Crystal, Symmetry, Theory, Magnetic moment [μB/atom]
Na2NpCl5, Cmcm, r2SCAN+rVV10, 0.50
Na2MnCl5, Cmcm, r2SCAN+U+rVV10, 0.00
Ba2MnI6, P21/c, r2SCAN+U+rVV10, 0.00
Cs2Cu2P6O18·8H2O, P-1, DFT (r2SCAN), 0.02
SrSbO2Te, Cmcm, DFT (r2SCAN), 0.00
FeRu, P4/mmm, DFT (r2SCAN), 0.00
Cr4O(PO4)2, P2_1/c, r2SCAN+U, 0.00
FeNi2RhN, P4/mmm, DFT (r2SCAN), 1.02